Simulation summary

molybdenum diarsenide (No. 12) / r²SCAN / minimum first-shell coordination distance d_min of As: 2.439 Å / longest As–X distance (X = first-shell neighbor): 2.948 Å
Ga4Al4As7Sb (Pm) / GGA-PBEsol / minimum first-shell coordination distance d_min of As: 2.425 Å / longest As–X distance (X = first-shell neighbor): 2.487 Å